First-principles data

| Compound | Space group | System | Functional | Cell volume per atom [Å³ per atom] |
|---|---|---|---|---|
| BaMoS3 | Pnma | no spin | r2SCAN | 23.4 |
| CoInO5Te | P3 | - | r2SCAN+U+rVV10 | 12.4 |